Calculated properties

A (10-10) film of Ni2InGa2 (about 11 Å thick (on the ordered crystal's own axes), with Zn for the outermost Ga) was studied in DFT-r2SCAN, where its workfunction equals 4.58 eV. monoclinic Ge2Si3C2 (No. 8) was studied in AM05, where its near-Fermi-level density of states (DOS, window half-width ≈ 0.4 eV) equals 0.154 states/eV per atom. orthorhombic MgNiO2 (No. 47) was studied in PBEsol+DMFT, where its largest long-lived d-shell local moment in the paramagnetic state equals 1.877 Bohr magnetons and its largest unscreened (instantaneous) d-shell local moment equals 1.907 Bohr magnetons. Within MS1, a tantalum substitutional on niobium (TaNb) (4-fold site) in tetragonal SrNb5O8 (No. 83) (site fraction 1/10) (remark: doubtful: it includes the strain energy of another functional's geometry) is found to have a substitutional energy of 0.04 eV. Within DFT-HSE06, Co substituting for Al (next to 3 C) in Al6C3N2 (R-3m) (1 in 18) is found to have a computed HOMO-LUMO energy gap ΔE_HL of 0.000 eV and a maximum site-projected spin moment of 1.675 Bohr magnetons. Within MACE-MPA-0 (machine-learned potential), tetragonal LiLa2AgO2Se2 (No. 115) is found to have a volume per atom of 19.6 Å3/atom. A (10-10)-oriented surface of rhombohedral MgHfSn2 (No. 166) (d_slab = 8.6 Å) was studied in MACE-MPA-0 (machine-learned potential), where its E_surf equals 0.80 J m-2. A (100)-oriented surface of tetragonal UCuSb2 (No. 129) (d_slab = 4.3 Å) was studied in DFT (LDA) (remark: doubtful: it includes the strain energy of another functional's geometry), where its E_surf equals 1.09 J m-2. Within HSE06+D3, rhombohedral InSbSeTe2 (No. 166) is found to have a computed energy band gap of 0.67 eV. Within DFT-PBEsol, ZrMo2O8 (C2/m) is found to have a heat of formation of -2.43 eV atom⁻¹. Within DFT-PBEsol, monoclinic Ba2SrIn2As4 (No. 12) is found to have a volume per atom of 29.2 Å3/atom. A neutral Mo-on-Ir antisite (site 1 of 2) in Mo3RuIrPt (Amm2) (36-atom cell) was studied in DFT-r2SCAN, where its average nearest-neighbor outward relaxation at the defect site equals 0.003 angstrom and its maximum atomic displacement in the host lattice equals 0.026 angstrom. Within DFT-r2SCAN, orthorhombic SrRhZn (No. 62) is found to have an a of 7.470 angstrom, a length of lattice vector b of 4.517 angstrom, a c of 7.490 angstrom, a mass density of 6.725 g/cc, a ⟨d_NN⟩ of 2.768 angstrom and a shortest interatomic contact of 2.615 angstrom. Within SG4, a neutral Si-on-Ta antisite in TaSiTe (P4/nmm) (24-atom cell) is found to have a near-Fermi-level density of states (DOS, window half-width ≈ 0.4 eV) of 0.407 states/eV per atom. Within DFT-PBEsol, neutral interstitial hydrogen (H_i) in tetragonal ZrCuGaGe (No. 129) (relative to the pure elements, supercell of 32 atoms) is found to have an energy of formation of 0.08 eV. Within r2SCAN+D3(BJ)-ATM, HfSnS2Se2 (P3m1) is found to have a computed largest E_g near the Fermi energy of 0.829 eV and a computed HOMO-LUMO energy gap ΔE_HL of 0.829 eV. Neutral antisite aluminum on the palladium sublattice (AlPd) (next to 1 Al, 6 Pd and 7 Sc) in trigonal Sc2Pd3Al (No. 164) (relative to the pure elements, supercell of 48 atoms) was studied in DFT-HSE06 (remark: doubtful: it includes the strain energy of another functional's geometry), where its energy of formation equals 1.11 eV. Within DFT-PBEsol, monoclinic In8P2SnAs5 (No. 3) (middle impurity pair) is found to have a pairwise interaction energy ΔE_int (positive = repulsive) of -0.036 eV. Within DFT-PBEsol, a neutral Ge vacancy in a sheet of GeTe (36-atom cell, Ge-rich) is found to have an energy of formation of 1.09 eV. Within HSE03, a tungsten substitutional on molybdenum (WMo) (site 2 of 3) in tetragonal Mo5Ir4Rh (No. 123) (20% W substitution) is found to have a near-Fermi-level density of states (DOS, window half-width ≈ 0.4 eV) of 0.419 states/eV per atom. Te substituting for S in GeS2 (I-42d) (12.5% Te) was studied in HISS, where its computed largest E_g near the Fermi energy equals 3.121 eV and its computed HOMO-LUMO energy gap ΔE_HL equals 3.121 eV. When undoped GeS2 (amorphous) is measured, the optical gap is 3.07 eV (298 K, Tauc gap). Within BEEF-vdW, hexagonal MgAg6Bi (No. 187) is found to have a near-Fermi-level density of states (DOS, window half-width ≈ 0.4 eV) of 0.318 states/eV per atom. A silicon substitutional on aluminum (SiAl) (site 2 of 3) in monoclinic InAl3P4 (No. 6) (site fraction 1/12) was studied in DFT-HSE06, where its computed largest E_g near the Fermi energy equals 2.143 eV and its computed HOMO-LUMO energy gap ΔE_HL equals 0.000 eV. A zirconium substitutional on vanadium (Zr_V) in hexagonal VCoSi (No. 186) (site fraction 1/12) was studied in DFT-r2SCAN, where its a equals 3.854 angstrom, its c equals 5.790 angstrom, its average distance from the impurity site to the 14 nearest atoms equals 2.767 angstrom and its per-atom volume change ΔV/V_0 equals 2.213 %.